Computed values

According to r²SCAN, an O atom (bonded to 2 In and 2 Zn; 2.65 Å from the defect) at an O vacancy with one H 2.1 Å away (charge -1; as H on metal; the missing O was bonded to 2 In and 2 Zn; the metals nearest to the vacant site are Zn at 1.7 Å, In at 2.0 Å, Zn at 2.3 Å, In at 2.6 Å and Zn at 2.6 Å) in amorphous In-Zn oxide (In:Zn = 1:3) (remark: not checked against measurements; a learned potential made the glass; it may ionize in a larger cell; metals trap two of the electrons, and in HSE06 such forms are almost never as stable as charge +1; without the cell's charged background, about 0.2 eV higher per unit of positive charge; with the core hole its sign may differ) has an O 1s binding energy shift without final-state effects, relative to the O average in the defect-free film of -0.11 eV and a defect-induced initial-state shift in the O 1s binding energy of the same atom of -0.19 eV. At the r²SCAN level, an O atom (bonded to 4 Ga; 3.47 Å from the defect) at an O vacancy holding one H (charge +1; as H on metal; the missing O was bonded to 3 Ga; nearest metals Ga at 1.9 Å, Ga at 2.2 Å, Ga at 2.6 Å, Ga at 2.7 Å and Ga at 2.9 Å) in amorphous Ga2O3 (remark: not checked against measurements; a learned potential made the glass; without the cell's charged background, about 0.2 eV higher per unit of positive charge; with the core hole its sign may differ) shows an O 1s binding energy shift without final-state effects, relative to the O average in the defect-free film of -0.11 eV and a defect-induced initial-state shift in the O 1s binding energy of the same atom of 0.00 eV. According to r²SCAN, an O atom (bonded to 2 In and 2 Zn; 2.79 Å from the defect) at an O vacancy holding one H (charge +1; as H on metal; the missing O was bonded to 2 In and 2 Zn; nearest metals Zn at 1.8 Å, In at 2.2 Å, In at 2.2 Å, Zn at 2.9 Å and Zn at 3.5 Å) in amorphous In-Ga-Zn oxide (In:Ga:Zn = 5:1:3) (remark: not checked against measurements; a learned potential made the glass; without the cell's charged background, about 0.2 eV higher per unit of positive charge; with the core hole its sign may differ) has an O 1s binding energy shift without final-state effects, relative to the O average in the defect-free film of -0.06 eV and a defect-induced initial-state shift in the O 1s binding energy of the same atom of -0.04 eV. According to r²SCAN, an O atom (bonded to 4 Zn; to 5 Zn without the defect; 2.60 Å from the defect) at an O vacancy holding one H (charge +1; as H on metal; the missing O was bonded to 1 Ga and 2 Zn; nearest metals Zn at 1.7 Å, Zn at 1.9 Å, Ga at 2.4 Å, Zn at 2.8 Å and Zn at 2.8 Å) in amorphous GaZnO_x (Ga/Zn = 1/5) (remark: not checked against measurements; a learned potential made the glass; without the cell's charged background, about 0.2 eV higher per unit of positive charge; with the core hole its sign may differ) has an O 1s binding energy shift without final-state effects, relative to the O average in the defect-free film of 0.38 eV and a defect-induced initial-state shift in the O 1s binding energy of the same atom of 0.20 eV. At the r²SCAN level, an O atom (bonded to 1 Ga and 2 Zn; 3.77 Å from the defect) at interstitial H (charge -1; as H on metal; nearest metals Zn at 1.6 Å, Zn at 2.0 Å, Zn at 3.2 Å, Ga at 3.2 Å and Zn at 3.5 Å) in amorphous Ga-Zn oxide (Ga:Zn = 1:1) (remark: not checked against measurements; a learned potential made the glass; usually not the lowest form at this charge; without the cell's charged background, about 0.2 eV higher per unit of positive charge; with the core hole its sign may differ) shows an O 1s binding energy shift without final-state effects, relative to the O average in the defect-free film of -0.37 eV and a defect-induced initial-state shift in the O 1s binding energy of the same atom of -0.03 eV. At the r²SCAN level, an O atom (bonded to 1 In and 3 Zn; 2.96 Å from the defect) at an O vacancy with one H 3.7 Å away (charge -1; as H on metal; the missing O was bonded to 2 In and 2 Zn; the metals nearest to the vacant site are Zn at 1.8 Å, In at 2.0 Å, Zn at 2.3 Å, In at 2.7 Å and In at 3.4 Å) in In-Ga-Zn oxide (amorphous, 5:1:6 metal atomic ratio) (remark: not checked against measurements; a learned potential made the glass; it may ionize in a larger cell; metals trap two of the electrons, and in HSE06 such forms are almost never as stable as charge +1; without the cell's charged background, about 0.2 eV higher per unit of positive charge; with the core hole its sign may differ) shows an O 1s binding energy shift without final-state effects, relative to the O average in the defect-free film of 0.20 eV and a defect-induced initial-state shift in the O 1s binding energy of the same atom of -0.10 eV. At the r²SCAN level, an O atom (bonded to 2 Ga and 1 Zn; 2.94 Å from the defect) at an O vacancy holding one H (charge -1; as H on metal; the missing O was bonded to 3 In and 1 Ga; nearest metals Ga at 2.0 Å, In at 2.3 Å, In at 2.3 Å, In at 2.4 Å and Ga at 2.8 Å) in In-Ga-Zn oxide (amorphous, 2:3:1 metal atomic ratio) (remark: not checked against measurements; a learned potential made the glass; it may ionize in a larger cell; metals trap two of the electrons, and in HSE06 such forms are almost never as stable as charge +1; includes a lasting rearrangement of the glass; without the cell's charged background, about 0.2 eV higher per unit of positive charge; with the core hole its sign may differ) shows an O 1s binding energy shift without final-state effects, relative to the O average in the defect-free film of -0.23 eV and a defect-induced initial-state shift in the O 1s binding energy of the same atom of -0.05 eV. According to r²SCAN, an O atom (bonded to 2 In and 1 Zn; 3.43 Å from the defect) at an O vacancy holding two H (charge +2; as one H on metal and a hydroxyl; the missing O was bonded to 2 In and 2 Zn; nearest metals Zn at 1.9 Å, In at 2.2 Å, In at 2.5 Å, Zn at 2.6 Å and Ga at 3.3 Å) in In-Ga-Zn oxide (amorphous, 1:1:2 metal atomic ratio) (remark: not checked against measurements; a learned potential made the glass; without the cell's charged background, about 0.2 eV higher per unit of positive charge; with the core hole its sign may differ) has an O 1s binding energy shift without final-state effects, relative to the O average in the defect-free film of -0.18 eV and a defect-induced initial-state shift in the O 1s binding energy of the same atom of 0.08 eV. According to r²SCAN, an O atom (bonded to 4 In; 3.57 Å from the defect) at an O vacancy (charge 0; the missing O was bonded to 4 In; nearest metals In at 1.9 Å, In at 2.3 Å, In at 2.6 Å, In at 2.6 Å and In at 2.8 Å) in amorphous In-Ga-Zn oxide (In:Ga:Zn = 3:1:1) (remark: not checked against measurements; a learned potential made the glass; it may ionize in a larger cell; with the core hole its sign may differ) has an O 1s binding energy shift without final-state effects, relative to the O average in the defect-free film of 0.16 eV and a defect-induced initial-state shift in the O 1s binding energy of the same atom of -0.12 eV. At the r²SCAN level, an O atom (bonded to 3 In and 1 Zn; 2.84 Å from the defect) at an O vacancy (charge +2; the missing O was bonded to 2 In and 2 Zn; nearest metals Zn at 2.1 Å, In at 2.2 Å, In at 2.3 Å, Zn at 2.5 Å and Ga at 2.7 Å) in InGaZnO4 (amorphous, quench rate = 3 K/ps) (remark: not checked against measurements; a learned potential made the glass; includes a lasting rearrangement of the glass; without the cell's charged background, about 0.2 eV higher per unit of positive charge; with the core hole its sign may differ) shows an O 1s binding energy shift without final-state effects, relative to the O average in the defect-free film of 0.02 eV and a defect-induced initial-state shift in the O 1s binding energy of the same atom of -0.21 eV. According to r²SCAN, an O atom (bonded to 1 In and 2 Ga; 2.63 Å from the defect) at interstitial H (charge -1; as a hydroxyl; nearest metals Ga at 2.6 Å, Ga at 2.6 Å, In at 2.6 Å, Ga at 2.6 Å and In at 2.7 Å) in In-Ga-Zn oxide (amorphous, 3:2:1 metal atomic ratio) (remark: not checked against measurements; a learned potential made the glass; it may ionize in a larger cell; metals trap two of the electrons, and in HSE06 such forms are almost never as stable as charge +1; without the cell's charged background, about 0.2 eV higher per unit of positive charge; with the core hole its sign may differ) has an O 1s binding energy shift without final-state effects, relative to the O average in the defect-free film of 0.34 eV and a defect-induced initial-state shift in the O 1s binding energy of the same atom of 0.04 eV. According to r²SCAN, an O atom (bonded to 2 In and 2 Zn; 2.83 Å from the defect) at an O vacancy with one H 4.2 Å away (charge +1; as H on metal; the missing O was bonded to 3 In and 1 Zn; the metals nearest to the vacant site are In at 2.0 Å, In at 2.3 Å, In at 2.5 Å, Zn at 2.6 Å and Zn at 2.6 Å) in amorphous InZnO_x (In/Zn = 1/1) (remark: not checked against measurements; a learned potential made the glass; without the cell's charged background, about 0.2 eV higher per unit of positive charge; with the core hole its sign may differ) has an O 1s binding energy shift without final-state effects, relative to the O average in the defect-free film of 0.27 eV and a defect-induced initial-state shift in the O 1s binding energy of the same atom of 0.04 eV.